Computed values

crystal	space group	system	functional	result
AlPt2Mg4Si	P-6m2	-	r²SCAN	unscreened plasma frequency 4.87 eV; root-mean-square Fermi velocity 10.0 ×10⁵ m/s; product of resistivity and mean free path 21.5 ×10⁻¹⁶ Ω m²; minimum plasma energy ħω_p 1.26 eV; Drude plasma energy (maximum over directions) 5.90 eV; resistivity scaling figure of merit ρλ for the best axis 14.8 ×10⁻¹⁶ Ω m²
AlCeK2Si4O12	C2/c	-	r2SCAN+U	m_e* 49.00 mₑ
CoFe5	P4/mmm	-	r²SCAN	imaginary part of the dielectric constant due to interband transitions at 3 eV 16; imaginary part of the dielectric constant due to interband transitions at 5 eV 5.7
Pd6Li5Ge	Cmmm	-	r²SCAN	R at λ = 450 nm 57 %; R at λ = 550 nm 62 %; R at λ = 633 nm 64 %; R at λ = 650 nm 66 %
MnNiCuSe3	P2_1/m	-	r2SCAN with spin–orbit coupling	magnetocrystalline anisotropy energy per unit volume 0.37 MJ/m³; E_MAE 0.13 meV per magnetic atom; magnetocrystalline anisotropy field μ₀H_A 3.7 T; magnetic hardness parameter κ 2.75; theoretical (BH)_max 12 kJ/m³; net spin magnetization 0.25 T
AgZr4C3	P6_3/mmc	-	r²SCAN	avg. Bader vol. (Zr) 12.9 Å³; avg. Bader vol. (Ag) 26.3 Å³; avg. Bader vol. (C) 14.7 Å³
CaMgAgAu	F-43m	197Au Mössbauer spectrum	r²SCAN	quadrupole splitting (QS) at the Au site 0.00 mm/s
Tl2PtBr4Cl2	C2/m	-	HSE06	computed band gap 2.0 eV
C14H22O8P2S2	P-1	-	HSE06	computed band gap 3.9 eV
ZrCaSb2	R3m	-	r2SCAN+rVV10	ρ × λ (worst axis) 44.3 ×10⁻¹⁶ Ω m²
RhNi2Ca2Ge2	Pmma	-	r²SCAN	CIELAB lightness 78; redness (a*) 2; CIE 1976 b* coordinate 3; chroma C* 4
K3Cu3Th2S7	Cmcm	-	r²SCAN	a-axis hole effective mass 0.56 mₑ
MnV6Ge	Pm-3	-	r²SCAN	11 component of the elastic stiffness tensor in Voigt notation 319 GPa; 12 component of the elastic stiffness tensor in Voigt notation 89.8 GPa; 44 component of the elastic stiffness tensor in Voigt notation 94.1 GPa
AuWHf2	P4/mmm	-	r²SCAN	unscreened plasma frequency 4.94 eV; root-mean-square Fermi velocity 4.93 ×10⁵ m/s; product of resistivity and mean free path 10.4 ×10⁻¹⁶ Ω m²; minimum plasma energy ħω_p 4.61 eV; Drude plasma energy (maximum over directions) 5.09 eV; resistivity scaling figure of merit ρλ for the best axis 10.0 ×10⁻¹⁶ Ω m²
RuLa3Sr	Pm-3m	-	r²SCAN	imaginary part of the dielectric constant due to interband transitions at 3 eV 14; imaginary part of the dielectric constant due to interband transitions at 5 eV 3.4
Cu5RuZr6	Cmmm	-	r²SCAN	first-neighbor distance r(Zr–Cu) 2.79 Å; first-neighbor distance r(Zr–Ru) 2.81 Å
Al4Pd2Sc3	C2/m	-	r²SCAN	ε_1 at 633 nm -5.4; Im(ε) at 633 nm 15
CuScSi	Pnma	-	r²SCAN	imaginary part of the dielectric constant due to interband transitions at 0.5 eV 32; imaginary part of the dielectric constant due to interband transitions at 0.75 eV 34; imaginary part of the dielectric constant due to interband transitions at 1 eV 30; imaginary part of the dielectric constant due to interband transitions at 1.25 eV 21; imaginary part of the dielectric constant due to interband transitions at 1.5 eV 24; imaginary part of the dielectric constant due to interband transitions at 2 eV 20
KLiHgS2	I-4m2	-	r²SCAN	m_e* (∥ ab) 0.26 mₑ; electron effective mass along the c axis 0.23 mₑ
MgIrTlH6	P312	-	r²SCAN	m_e* (∥ ab) 0.51 mₑ; electron effective mass along the c axis 0.45 mₑ
Hf2PaLi3Se6	C2/m	-	r²SCAN	Pa 6d orbital occupancy per atom 2.7; Pa 5f orbital occupancy per atom 1.9; band center ε_5f − E_F of occupied Pa states -1.21 eV; Hf 5d orbital occupancy per atom 2.9; Se 4p orbital occupancy per atom 4.7; band center ε_4p − E_F of occupied Se states -4.25 eV
La6Sn2SbTe3	C2/m	-	r2SCAN+rVV10	La 5d orbital occupancy per atom 2.0; band center ε_5d − E_F of occupied La states -2.42 eV; La 4f orbital occupancy per atom 0.1; band center ε_4f − E_F of occupied La states -1.77 eV; Sn 5s orbital occupancy per atom 1.4; band center ε_5s − E_F of occupied Sn states -6.72 eV
SrLa2Ag2	P4/mbm	-	r²SCAN	ε_1 at 633 nm -8.1; Im(ε) at 633 nm 12
Cu6HfY	Pmm2	-	r²SCAN	Y 4d orbital occupancy per atom 2.4; band center ε_4d − E_F of occupied Y states -2.51 eV; Hf 5d orbital occupancy per atom 3.4; band center ε_5d − E_F of occupied Hf states -2.55 eV; Cu 3d orbital occupancy per atom 9.7; band center ε_3d − E_F of occupied Cu states -3.25 eV